HSE06 gives magnesium azide (No. 118) a computed direct band gap of 5.50 eV.